First-principles data

a-SiCN:H with 39 at.% H (modeled as Si36N22C28H54), reaction Si-N + H2 → Si-H + H-N of one molecule with one Si-N bond, at one 1.77 Å bond picked for a low product, with the attacked Si bonded to 1 H, 1 N and 2 C, and the leaving N to 1 H and 2 Si at angles of 114° and 121° to the bond; transition-state theory on r2SCAN+rVV10 (remark: not checked against measurements; the glass is a bond-switching model; no tunnelling or back reaction); log10 of the prefactor in s⁻¹ (including the zero-point term, 25 °C): 9.0; log10 of the rate constant in s⁻¹ (once the molecule is beside the bond, 400 °C): -7.9; log10 of the rate per bond in s⁻¹ (in equilibrium with the gas at 1 bar, 400 °C): -10.2; log10 of the prefactor in s⁻¹ (including the zero-point term, 400 °C): 8.9; log10 of the rate constant in s⁻¹ (once the molecule is beside the bond, 900 °C): -0.9; log10 of the rate per bond in s⁻¹ (in equilibrium with the gas at 1 bar, 900 °C): -3.1
amorphous SiO2 of ordinary density, built by bond switching, reaction Si-O + NH3 → Si-NH2 + H-O of one molecule with one Si-O bond, at one 1.63 Å bond picked for a low transition state, with the attacked Si bonded to 4 O, and the leaving O to 2 Si at an angle of 133° to the bond; transition-state theory on r2SCAN+rVV10 (remark: not checked against measurements; the glass is a bond-switching model; other bonds change too; includes the molecule's move from another atom, where it may react more easily; no tunnelling or back reaction); log10 of the prefactor in s⁻¹ (including the zero-point term, 25 °C): 14.0; log10 of the rate constant in s⁻¹ (once the molecule is beside the bond, 400 °C): 4.9; log10 of the prefactor in s⁻¹ (including the zero-point term, 400 °C): 13.2; log10 of the rate constant in s⁻¹ (once the molecule is beside the bond, 900 °C): 8.2; log10 of the prefactor in s⁻¹ (including the zero-point term, 900 °C): 12.9